Computed values

With DFT (PBE), we obtain for TaMoS2Se2 in P-6m2 a density of states within about 0.2 eV of the Fermi energy of 0.449 states/eV per atom.
Calculations on Si2 Ta1 Ti1 in R3̄m with DFT (PBEsol) yield a density of states within about 0.2 eV of the Fermi energy of 0.604 states/eV per atom and a mean Fermi velocity ⟨vF⟩ of 4.065 10⁵ m/s.
With DFT (PBEsol), we obtain for ZrTaTi2Si4 in Pmm2 a density of states within about 0.2 eV of the Fermi energy of 0.534 states/eV per atom.
Calculations on 1T-niobium(IV) sulfide with DFT (PBE) yield a density of states within about 0.2 eV of the Fermi energy of 0.630 states/eV per atom and a mean Fermi velocity ⟨vF⟩ of 4.254 10⁵ m/s.
With DFT (PBEsol), we obtain for Fe1 O6 Sn2 Ta1 in P4/mmm a density of states within about 0.2 eV of the Fermi energy of 0.334 states/eV per atom, a spin polarization ratio near the Fermi energy of -55.04 % and a maximum spin magnetic moment on a single atom of 2.832 Bohr magnetons.
With DFT (r2SCAN), we obtain for Na1 Zn2 in P6/mmm (at 16 gigapascals) a density of states within about 0.2 eV of the Fermi energy of 0.239 states/eV per atom.
Calculations on Cd1 Hg1 Se1 Te1 in R3m with DFT (PBE) yield a density of states within about 0.2 eV of the Fermi energy of 0.518 states/eV per atom and a mean Fermi velocity ⟨vF⟩ of 4.782 10⁵ m/s.
Calculations on Au1 Cu1 Sb4 Y2 in P4̄m2 ((001)-plane biaxial strain: +3%) with optB88-vdW yield a density of states within about 0.2 eV of the Fermi energy of 0.331 states/eV per atom.
With LAK, we obtain for Ba2 Mo1 O6 Ti1 in P4/mmm a density of states within about 0.2 eV of the Fermi energy of 0.258 states/eV per atom.
Calculations on Bi1 La2 O6 Ti1 in P4/mmm (at 8 gigapascals) with DFT (PBE) (remark: doubtful) yield a density of states within about 0.2 eV of the Fermi energy of 0.543 states/eV per atom.
With DFT (PBE), we obtain for Cd2 S3 Sn2 Te1 in Pmmm (at 1 gigapascals) a density of states within about 0.2 eV of the Fermi energy of 0.200 states/eV per atom.
With DFT (PBEsol), we obtain for L12-ordered Fe₃Pt a density of states within about 0.2 eV of the Fermi energy of 1.113 states/eV per atom, a mean Fermi velocity ⟨vF⟩ of 2.997 10⁵ m/s, a spin polarization ratio near the Fermi energy of -42.21 %, a G_VRH of 58.66 GPa, a Young's modulus (Voigt–Reuss–Hill average) of 158.9 GPa and an elastic constant C11 of 216.2 GPa.
With DFT (r2SCAN), we obtain for TiTaC2 in Pmmn (+4.5% shear strain between [001] and [100]) a density of states within about 0.2 eV of the Fermi energy of 0.287 states/eV per atom, an energy relative to the unstrained structure of 16.97 meV per atom and a σ_shear of 11.24 GPa.
Calculations on C3 Li2 Sn2 in R3m with PW91 yield a density of states within about 0.2 eV of the Fermi energy of 0.327 states/eV per atom.
With DFT (PBE), we obtain for Ba3 O1 Pb1 in Pm3̄m (constrained to the Sr₃PbO lattice) a density of states within about 0.2 eV of the Fermi energy of 0.210 states/eV per atom.
With DFT (PBEsol), we obtain for D022 niobium trialuminide a density of states within about 0.2 eV of the Fermi energy of 0.133 states/eV per atom, a G_VRH of 110.8 GPa, a Young's modulus (Voigt–Reuss–Hill average) of 260.4 GPa, an elastic constant C11 of 258.4 GPa, an elastic constant C12 of 101.2 GPa and an elastic constant C13 of 50.41 GPa.
Calculations on δ-WN in P-6m2 (-1.6% uniaxial strain along [1-100]) with DFT (PBE) yield a density of states within about 0.2 eV of the Fermi energy of 0.522 states/eV per atom, a mean Fermi velocity ⟨vF⟩ of 6.978 10⁵ m/s, an energy relative to the unstrained structure of 4.275 meV per atom and a σ (uniaxial, tension positive) of -8.331 GPa.
Calculations on Br1 P1 V1 in P6̄m2 with PBE+D3(BJ) (remark: doubtful) yield a density of states within about 0.2 eV of the Fermi energy of 0.610 states/eV per atom.
With PBEsol+U, we obtain for KFeF₃ (potassium trifluoroferrate(II)) in I4/mcm (remark: doubtful: the run may have ended in a false, metastable or unconverged electronic or spin state) a density of states within about 0.2 eV of the Fermi energy of 0.810 states/eV per atom and a spin polarization ratio near the Fermi energy of -100 %.
Calculations on Cl2 P2 Sb1 Ta1 in P6̄m2 (constrained to the SbTaAs₂Cl₂ lattice) with vdW-DF-cx yield a density of states within about 0.2 eV of the Fermi energy of 0.504 states/eV per atom.
Calculations on Ge1 Ir1 Pd1 Si1 in Pm with DFT (r2SCAN) yield a density of states within about 0.2 eV of the Fermi energy of 0.179 states/eV per atom.
Calculations on Nb1 Re1 Se2 Te2 in P6̄m2 (at 3 gigapascals) with PW91 yield a density of states within about 0.2 eV of the Fermi energy of 0.937 states/eV per atom.
Calculations on Mn2PBr in P3m1 with DFT-LDA (remark: doubtful) yield a density of states within about 0.2 eV of the Fermi energy of 0.582 states/eV per atom and a spin polarization ratio near the Fermi energy of -41.02 %.
With LAK, we obtain for Mo1 Nb1 Se4 in P6̄m2 (at 8 gigapascals) a density of states within about 0.2 eV of the Fermi energy of 0.406 states/eV per atom.